| Formula | Space group | Theory | Result |
|---|---|---|---|
| strontium copper oxychloride | I4/mmm, tetragonal | r²SCAN | electron density-of-states effective mass 2.5 m0; N_c at 300 K 1e+20 cm^-3; E(next same-spin CB) − E(lowest CB) 4.02 eV; valence-band hole effective mass 0.58 m0; hole density-of-states effective mass 2.4 m0; valence band effective density of states N_v at 300 K 9.5e+19 cm^-3 |
| Li6NICl2 | C2/m | r2SCAN shifted to the HSE06 gap | n (λ = 589 nm, E at 23° to c) 1.82; real part of the refractive index for E ∥ b at 589 nm 1.87; refractive index for 589 nm light polarised at an angle of 13° to the a-axis 1.88 |